Simulation summary

Crystal  Symmetry  System  Functional  Remark  Result
surface reaction RuI3_ads → RuI2_ads + I_ads on single-crystal Ru(0001)  -  -  harmonic transition-state theory on RPBE//rev-vdW-DF2  -  log10(kf/s⁻¹) at 200 °C 11.4; log10(kf/s⁻¹) at 300 °C 11.5; log10(kf/s⁻¹) at 400 °C 11.6; log10 of the site-normalized backward rate constant in s⁻¹ at unit coverages, 300 °C 8.6
zinc-blende AlAs  F-43m  Zn on Al's site, charge -1  r2SCAN meta-GGA  -  Zn–As distance to the 4 nearest As neighbors 2.45 Å; Zn–As stretching force constant for the 4 nearest As neighbors 4.3 eV/Å²
polar dissociation of an isolated HfCl(OH)2 molecule to Hf(OH)2⁺ and Cl⁻ by electron impact  -  -  CCSD(T)//ωB97X-D3(BJ)  not checked against measurements  0 K thermochemical threshold energy 8.18 eV
hydroxylated (-111) surface of monoclinic HfO2 with 2.3 terminal and 2.3 bridging OH groups per nm²  -  surface O atom (bonded to 3 Hf, and to Si of the adsorbate; 1.1 Å below the adsorbate-free surface's top heavy atom) beside the adsorbed product of the step O-H* + Si2Cl6 → O-Si(SiCl3)Cl2* + HCl (SiCl3 = trichlorosilyl), surface concentration Γ = 0.76 nm⁻²  r2SCAN on r2SCAN+rVV10 geometries  the product may have lower forms  Bader charge on O in the ground state -1.50 e; Bader charge of O with the core hole (hole charge included) -0.91 e
clean W(110) surface  -  bis(tert-butylimido)bis(dimethylamido)molybdenum adsorbed on a full inhibitor layer of acetic acid (bound by AcOH → C2H3O2* + ½ H2; 7.4 per nm²), less one molecule per cell,, 1.48 nm² supercell  r2SCAN+rVV10  -  minimum molecule–inhibitor H–H distance 2.34 Å; height of the precursor Mo atom above the topmost heavy atom of the undisturbed layer 4.7 Å; adsorbate net charge from Bader analysis 0.00 e
amorphous SiO2 with 4.1 OH/nm²  -  reaction [C8H17O3P]H* + RuO4 → [C8H17O3P]ORuO2(OH)* at a full inhibitor layer of octylphosphonic acid (bound by OctPO3H2 + OH* → PC8H18O3* + H2O; 4.1 per nm²), less one molecule per cell,, 1.45 nm² supercell  r2SCAN+rVV10  not checked against measurements; one patch of a glass that a learned potential made; the reference layer relaxed to a lower form; the slab has a lower form  ΔE, separated reactants → adsorbed products -1.13 eV
an extra Cl atom in amorphous Ta36Si14N50  -  in one cell, at the most stable site, with nearby atoms Ta 2.49, Si 2.63, N 2.67, N 2.73, N 2.74, N 2.78, Ta 2.79, N 2.83, N 2.84, Ta 2.84 Å away  r2SCAN meta-GGA  a learned potential made the glass  Bader charge on Cl -0.67 e; rough estimate of the partial volume of chlorine 10.8 Å³; max. displacement u_max of the host atoms (reached by Ta) 0.81 Å
adsorbate-free β-Si3N4(0001)  -  Cl atom (bonded to Hf, and to Si of the surface; one of 3 alike) of intact adsorbed HfCl4, surface concentration Γ = 0.67 nm⁻²  r2SCAN on r2SCAN+rVV10 geometries  the surface is metastable, as it has a lower form; partly dissociated, with a bond stretched by over 18%  Bader charge on Cl in the ground state -0.73 e; Bader charge of Cl with the core hole (hole charge included) -0.02 e; core-hole-induced increase in the adsorbate's Bader electron count (overestimates CT) 0.26
4H-carborundum  P63mc, no. 186  B_C–B_C complex, 4H polytype, charge -1, spin 1/2, on the quasi-cubic site of C and the quasi-cubic site of C, about Cs symmetry, nucleus: Si with 2 C at 1.87 to 1.88 Å and 2 B at 1.96 Å, 1.96 Å from the atom with the most spin  HSE06 hybrid DFT  the isotropic part lacks core polarization  ²⁹Si Fermi contact term 29.3 MHz; A_dip(²⁹Si) (A∥ = A_iso + 2A_dip) -25.6 MHz
isolated neutral Ne–W diatomic system  -  most stable electronic state found, E = 0 for the dissociated atoms  scalar-relativistic LDA  not checked against measurements; lacks spin-orbit coupling, which matters here  interaction energy at a separation of 1.4 Å 12.39 eV; interaction energy at a separation of 1.5 Å 7.624 eV; interaction energy at a separation of 1.6 Å 4.719 eV; interaction energy at a separation of 1.8 Å 1.964 eV; interaction energy at a separation of 2 Å 1.048 eV; interaction energy at a separation of 2.2 Å 0.593 eV
(Be, Sn)-codoped w-AlN with Be on 16.7% and Sn on 16.7% of cation sites  -  stress-free, Al32Be8Sn8N48 SQS supercell, one configuration  GGA-PBEsol  -  low-frequency dielectric constant for E ⊥ c, clamped cell 9.98; static k value along c at fixed strain 11.76
RhAl(110) / SiO2(0001) α-quartz (O-terminated) coincidence interface containing interstitial B  -  minimum-energy site, areal solute density 1/1.25 nm⁻², commensurate 10:6 surface cells, θ = 0°, ε(SiO2) = 0.9%, -1.1%  r2SCAN meta-GGA  an idealized interface, with no sites tried inside the SiO2; the partner has distorted; a lower structure may exist  shortest B-O distance from the solute 1.30 Å; Bader charge on the B solute atom 1.17 e; Hirshfeld magnetic moment of the B solute 0.00 Bohr magnetons; Voronoi volume VV of solute B 12.2 Å³